DFT results

1. bare Ru(0001) surface, reaction Ru(tmm)(CO)3 → Ru(tmm)(CO)2* + CO* (Ru(tmm)(CO)3 = tricarbonyl(trimethylenemethane)ruthenium) at a full inhibitor layer of benzotriazole (bound by benzotriazole → C6H5N3*; 1.9 per nm²), less one molecule per cell,, 1.57 nm² surface unit cell: optB88-vdW//r²SCAN+rVV10 (remark: not checked against measurements) transition-state level, with the zero of energy at the separated reactants -2.92 eV, ΔETS, inhibited minus uninhibited surface, each at its best site 0.23 eV, ΔEr for forming the adsorbed products from the non-interacting reactants -3.10 eV
2. clean TiN(100) surface, reaction Ru(tmm)(CO)3 → Ru(tmm)(CO)2* + CO* (Ru(tmm)(CO)3 = tricarbonyl(trimethylenemethane)ruthenium) at a full inhibitor layer of trimethoxy(propyl)silane (bound by Si(nPr)(OMe)3 → SiC5H13O2* + CH3O*; 1.7 per nm²), less one molecule per cell,, 1.78 nm² surface unit cell: rev-vdW-DF2//r²SCAN+rVV10 (remark: not checked against measurements) transition-state level, with the zero of energy at the separated reactants -0.25 eV, activation energy from the adsorbed state 0.92 eV, ΔETS, inhibited minus uninhibited surface, each at its best site 0.05 eV, ΔEr for forming the adsorbed products from the non-interacting reactants -0.44 eV